Task: estimate the r²SCAN result for the (100) surface plane of Ta3W2Mo [No. 10] (5.6 Å thick).
Answer: work function Φ 3.89 eV